Calculated properties

* orthorhombic NiPdPtFe5 in Pmm2, neutral V_Pd center, supercell size: 32 atoms: r2SCAN meta-GGA mean outward NN displacement Δr around the defect -0.053 Å, largest atomic shift in the host crystal 0.087 Å
* rhombohedral SnCr2ZnO6 in R3, F_O center (site 2 of 2), on 1 of 24 sublattice sites: N12 calculated largest gap near E_F 1.227 eV, calculated energy of the lowest unoccupied state relative to the highest occupied state 0.000 eV
* orthorhombic AlAg2Au5(1 0 0) surface in Pbam, 14.0 Å thick film: GGA-PBEsol surface energy σ 1.16 J m⁻²
* GdPdTl in P-62m, (10-10) surface, 6.7 Å film: r2SCAN meta-GGA net spin moment 2.61 μB/atom
* Zr3ZnP in Cmcm: GAM (remark: doubtful: it relaxed to a cell whose proportions differ from the given one's by over 8%) formation enthalpy -0.43 eV/atom
* tetragonal Al4Mo2Sc(1 0 1) surface in I4/mmm, 4.1 Å thick film: GGA-PBEsol calculated band-gap energy 0.00 eV
* cubic PtV3N in Pm-3m: HISS mean density of states in a window of roughly ±0.4 eV centred on E_F 0.625 states/eV per atom
* triclinic Sn3Ge3Si2C4 in P1: HSE06 hybrid DFT calculated band-gap energy 0.00 eV
* trigonal Al2GaN2P(11-20) surface in P3m1, 8.3 Å thick film: HISS calculated direct band gap 1.813 eV
* ScAu3 in Pmmn: WC (remark: without LO-TO splitting) maximum zone-center phonon frequency (no LO-TO splitting) 218 cm^-1
* orthorhombic Ti5Sb(0 1 0) surface in Cmmm, 6.5 Å thick film: r2SCAN meta-GGA mean nearest-neighbour distance 2.838 Å, z_max − z_min of the slab's atomic positions 4.083 Å, minimum nearest-neighbour distance 2.838 Å
* orthorhombic Ni2CaP4(0 1 0) surface in Fddd, 4.6 Å thick film: HSE06 hybrid DFT (remark: doubtful) mean density of states in a window of roughly ±0.2 eV centred on E_F 0.300 states/eV per atom
* hexagonal Au2Nb in P6/mmm: HSE06 hybrid DFT mean density of states in a window of roughly ±0.2 eV centred on E_F 0.236 states/eV per atom, Fermi velocity averaged over the Fermi surface 7.569 10⁵ m/s
* CdZnO2 in I-42d, neutral Cd vacancy, 32-atom cell: GGA-PBEsol (remark: doubtful: the moment doesn't fit the electron count, so bands are partly filled on this k-mesh) total spin magnetic moment of the cell 1.778 μ_B, largest local spin magnetic moment μ_spin 0.281 μ_B
* tetragonal Rh5TiAs in P4/mmm, neutral V_As center, supercell size: 28 atoms: r2SCAN meta-GGA mean density of states in a window of roughly ±0.4 eV centred on E_F 0.870 states/eV per atom
* V2TiMoS8 in Pmm2, neutral Mo-on-V antisite (site 1 of 2), 24-atom cell: r2SCAN meta-GGA mean density of states in a window of roughly ±0.4 eV centred on E_F 0.356 states/eV per atom, degree of spin polarisation around E_F -3.65 %, total spin magnetic moment of the cell 4.125 μ_B, largest local spin magnetic moment μ_spin 0.996 μ_B
* hexagonal Zn2IrGe(0001) surface in P63/mmc, 8.2 Å thick film: GGA-PBEsol mean density of states in a window of roughly ±0.2 eV centred on E_F 0.244 states/eV per atom
* monoclinic CoS2Cl2 in C2/m, Se_S center (3-fold site), on 1 of 12 sublattice sites: DD-RSH-CAM calculated largest gap near E_F 2.002 eV, calculated energy of the lowest unoccupied state relative to the highest occupied state 2.002 eV
* La2Pd4Pt2Ga in C2/m: r2SCAN meta-GGA average bond length from Pt to its 10 closest atoms 2.855 Å, average bond length from Pd to its 10 closest atoms 2.902 Å
* Mn2Co4Au2N in I4/mmm: optB88-vdW calculated band-gap energy 0.00 eV
* tetragonal ordered SrSe0.8Te0.2 in I4/m, Sb_Se center, on 1 of 16 sublattice sites: PBEsol+SOC (remark: doubtful: the moment doesn't fit the electron count, so bands are partly filled on this k-mesh) total spin magnetic moment of the cell 0.724 μ_B, largest local spin magnetic moment μ_spin 0.163 μ_B, magnitude of the largest atomic orbital magnetic moment 0.073 μ_B
* monoclinic HfTl2Se3 in P21/m, two-dimensional crystal, layer number N = 1: optB88-vdW conduction band minimum below the vacuum level 3.38 eV
* Y5RuCu4 in P4/mmm, (110) surface, 9.6 Å film: MACE-MPA-0 (machine-learned potential) surface energy σ 1.00 J m⁻²
* Au2Cu2Sn3Bi in P3m1, neutral Cu-on-Au antisite (next to 3 Bi, 2 Cu and 3 Sn), 32-atom cell, from the pure elements: r2SCAN+rVV10 formation energy 0.38 eV